[r²SCAN] Li2SrTiS4 [I-42m]: hole mass (in the ab plane) = 1.0 m_e, hole mass (along c) = 0.92 m_e
[r²SCAN+rVV10] ordered Cs0.8Rb0.2Cl [I4/mmm]: hole mass (in the ab plane) = 3.2 m_e, hole mass (along c) = 32 m_e
[r²SCAN+rVV10] C14H15N5O4 [P-1]: hole mass (along a) = 1.2 m_e
[r²SCAN+U+rVV10] Rb3AgMn2Br8 [P-3m1]: hole mass (in the ab plane) = 1.3 m_e, hole mass (along c) = 25 m_e
[r²SCAN] PrNdO2Cl2 [P4mm]: hole mass (in the ab plane) = 1.9 m_e, hole mass (along c) = 8.0 m_e
[r²SCAN+rVV10] Cs3Pm3PuS8 [R-3m]: hole mass (in the ab plane) = 1.1 m_e, hole mass (along c) = 18 m_e
[r²SCAN] Pr2O2(CO3) [Cmcm]: hole mass (along c) = 1.3 m_e, hole mass (along b) = 2.3 m_e, hole mass (along a) = 2.9 m_e
[r²SCAN+rVV10] C10H12CdN4O4 [P-1]: hole mass (at 9° from c) = 20 m_e
[r²SCAN+U] SrCoPoO5 [C2/c]: hole mass (at 4° from the normal to the bc plane) = 13 m_e, hole mass (along b) = 20 m_e
[r²SCAN+rVV10] RbCd4AsP2 [R-3m]: hole mass (in the ab plane) = 0.36 m_e, hole mass (along c) = 2.4 m_e
[r²SCAN+U] LiInUCl6 [P-31c]: hole mass (in the ab plane) = 1.3 m_e, hole mass (along c) = 1.7 m_e
[r²SCAN] PtScF6 [P-1]: hole mass (at 20° from b) = 10 m_e, hole mass (at 10° from c) = 38 m_e
[r²SCAN+rVV10] CsAgCu2Br4 [I222]: hole mass (along b) = 1.4 m_e, hole mass (along c) = 2.2 m_e, hole mass (along a) = 3.3 m_e
[r²SCAN] SrIrSbO6 [P-31c]: hole mass (in the ab plane) = 1.3 m_e
[r²SCAN+rVV10] Cs3LiMg2Cl8 [P-3m1]: hole mass (in the ab plane) = 16 m_e, hole mass (along c) = 12 m_e
[r²SCAN+rVV10] C17H18O3 [P-1]: hole mass (at 2° from a) = 3.0 m_e, hole mass (at 13° from [011]) = 32 m_e
[r²SCAN+rVV10] Sr5Ga2P6 [Pbam]: hole mass (along c) = 0.26 m_e, hole mass (along b) = 2.1 m_e
[r²SCAN] Cu4ZnFeGe2S8 [Amm2]: hole mass (along b) = 1.4 m_e, hole mass (along c) = 1.4 m_e, hole mass (along a) = 1.6 m_e
[r²SCAN] BaCaTa2O7 [Immm]: hole mass (along a) = 0.74 m_e, hole mass (along b) = 42 m_e
[r²SCAN+U] Ba7CoV6O21Cl4 [Cmcm]: hole mass (along c) = 6.8 m_e
[r²SCAN+rVV10] Lu(OH)2Br [P21/m]: hole mass (along a) = 1.3 m_e, hole mass (along b) = 2.0 m_e, hole mass (normal to the ab plane) = 7.4 m_e
[r²SCAN+rVV10] C10H20O2Si [P-1]: hole mass (at 12° from the normal to the ac plane) = 1.9 m_e, hole mass (at 2° from a) = 11 m_e
[r²SCAN+rVV10] CsK2MgBr5 [Immm]: hole mass (along b) = 0.68 m_e, hole mass (along c) = 23 m_e
[r²SCAN+U+rVV10] CsNaCoBr4 [P21/m]: hole mass (along b) = 3.2 m_e, hole mass (at 3° from a) = 7.4 m_e, hole mass (at 3° from the normal to the ab plane) = 42 m_e
[r²SCAN+rVV10] Sr3AsBrCl2 [P4/mmm]: hole mass (in the ab plane) = 0.77 m_e, hole mass (along c) = 0.30 m_e
[r²SCAN] Li2AsHS4 [Pmn21]: hole mass (along b) = 1.0 m_e, hole mass (along a) = 1.4 m_e, hole mass (along c) = 3.3 m_e
[r²SCAN+U] MgNiCo2O6 [P-1]: hole mass (at 13° from [1−10]) = 3.1 m_e, hole mass (at 7° from c) = 3.9 m_e
[r²SCAN+rVV10] C4H3KN2O2S [P2/c]: hole mass (along b) = 2.1 m_e, hole mass (along c) = 8.2 m_e
[r²SCAN+rVV10] HoYCBr2 [P3m1]: hole mass (in the ab plane) = 1.3 m_e, hole mass (along c) = 24 m_e
[r²SCAN] TlAlP2S7 [C2]: hole mass (at 2° from c) = 1.0 m_e, hole mass (along b) = 1.9 m_e, hole mass (at 2° from the normal to the bc plane) = 3.7 m_e
[r²SCAN] Ba4Zr3O10 [I4/mmm]: hole mass (in the ab plane) = 3.5 m_e, hole mass (along c) = 5.9 m_e
[r²SCAN] NaTlS2O7 [P-1]: hole mass (at 23° from a) = 4.4 m_e, hole mass (at 16° from [110]) = 6.4 m_e, hole mass (at 10° from the normal to the ab plane) = 8.8 m_e